crystal & symmetry & method & density [g/cm³] & energy above competing phases [meV/atom] & cohesive energy [eV/atom] \\
\hline
Ca$_{5}$P$_{8}$ & C2/m, No. 12 & r²SCAN & 2.54 & -43 & 3.97 \\
Be(N$_{3}$)Cl & Pnma, No. 62 & r²SCAN+rVV10 & 1.91 & 313 & 4.35 \\